First-principles data

LaIrPtGa₂ (P4/nmm, tetragonal) was studied in DFT-r2SCAN, where its principal component of the electric field gradient at the lanthanum site equals 0.85 ×10²¹ V/m², its abs(C_Q) for La equals 4.25 MHz, its highest nuclear quadrupole resonance frequency of lanthanum equals 0.912 MHz, its principal component of the electric field gradient at the iridium site equals 23.5 ×10²¹ V/m² and its Ir quadrupolar asymmetry parameter η_Q equals 0.00. A substitutional W impurity at the Nb site in lithium orthoniobate (P2/c, monoclinic) (growth conditions most conducive to defect formation) was studied in r2SCAN with HSE06 band edges (remark: further charges may be stable), where its formation energy (charge +1, Fermi level at VBM) equals -3.63 eV. Within DFT-r2SCAN, Sc₂Co₃Pt (R-3m, rhombohedral) is found to have a principal component of the electric field gradient at the platinum site of -33.9 ×10²¹ V/m² and a Pt quadrupolar asymmetry parameter η_Q of 0.00. 197Au Mössbauer spectroscopy of K₂AuBr₂Cl₂ (Fmmm, orthorhombic) was studied in r2SCAN+rVV10, where its quadrupole splitting (QS) at the Au site equals 2.28 mm/s, its principal component of the electric field gradient at the gold site equals 21.4 ×10²¹ V/m² and its Au quadrupolar asymmetry parameter η_Q equals 0.16. A Co interstitial defect in amorphous Ta₂O₅ (mean across sites) was studied in DFT-HSE06 (remark: this method failed its lab check; a learned potential made the glass), where its Anderson effective correlation energy U for the +2 charge state equals 2.74 eV. Pu₂HCl₈ (P-1, triclinic) was studied in r2SCAN+rVV10, where its magnetic moment per atom equals 0.8 μB/atom. Within r2SCAN+rVV10, the random-alloy phase of Ge₀.₉₃₈V₀.₀₆₂S (Pnma, orthorhombic) is found to have a net magnetic spin moment μ_spin of 0.00 μB/atom and a relative volume of mixing ΔV_mix/V_Vegard of -0.1 %. Within DFT-HSE06, CsPdF₆ (R-3m, rhombohedral) is found to have a largest absolute integrated magnetization in any Pd atomic sphere of 0.50 μ_B. Within DFT-r2SCAN, 193Ir Mössbauer spectroscopy of LaRhIrGe₂ (P4/nmm, tetragonal) is found to have a quadrupole splitting (QS) at the Ir site of -0.61 mm/s, a principal component of the electric field gradient at the iridium site of -3.98 ×10²¹ V/m² and an Ir quadrupolar asymmetry parameter η_Q of 0.00. Within r2SCAN with HSE06 band edges, a Ba-on-Bi antisite in Ba₂Bi₂O₇ (Imma, orthorhombic) (Wyckoff 4d, x = 0.25, y = 0.25, z = 0.75, chemical potentials from the competing phases the host would decompose into) is found to have a formation energy (charge -2, Fermi level at VBM) of 6.76 eV and a formation energy (charge -3, Fermi level at VBM) of 8.34 eV. Ti₂PtAuAl₂ (P-6m2, hexagonal) was studied in DFT-r2SCAN, where its Curie temperature equals 65 K, its magnetic transition temperature from mean-field theory (MFT) equals 221 K, its Curie-Weiss temperature θ_CW equals 221 K, its spin-wave stiffness coefficient equals 115 meV Å² and its A_ex equals 0.84 pJ/m. Within r2SCAN+SOC, FeRh2Pt9 (P4/mmm) is found to have an orbital magnetic moment of iron with spins along c of 0.083 μ_B, an orbital magnetic moment of rhodium with spins along c of -0.013 μ_B, an orbital moment per Fe atom (M ∥ a) of 0.083 μ_B and an orbital moment per Rh atom (M ∥ a) of 0.015 μ_B. Y₄C₂Sb (Cmcm, orthorhombic) was studied in DFT-r2SCAN, where its C quadrupolar asymmetry parameter η_Q equals 0.57, its principal component of the electric field gradient at the antimony site equals -9.93 ×10²¹ V/m², its Sb quadrupolar asymmetry parameter η_Q equals 0.04, its abs(C_Q) for Sb equals 130 MHz and its highest nuclear quadrupole resonance frequency of antimony equals 39.1 MHz. Within DFT-r2SCAN, MgRhPt2 (P4/mmm) is found to have a principal component of the electric field gradient at the platinum site of -11.0 ×10²¹ V/m² and a Pt quadrupolar asymmetry parameter η_Q of 0.09. Na2Ti6O13 (C2/m) (on the r2SCAN structure) was studied in G₀W₀@HSE06, where its calculated band gap E_g equals 5.2 eV. In the lab, it shows a band gap of 3.5 eV (powder). Within r2SCAN+SOC, KCuZrS₃ (Cmcm, orthorhombic) (remark: The undoped crystal's own electrons and holes change the coefficient by 10 μV/K or more up to 10¹⁹ per cm³ at 900 K, and the second set's often at heavier doping and lower temperature too. Those values hang on the gap, and on giving electrons and holes the same relaxation time. r2SCAN usually makes a gap too narrow. HSE06 gives these bands a gap of 1.49 eV) is found to have an intrinsic S at 900 K of 3 uV/K.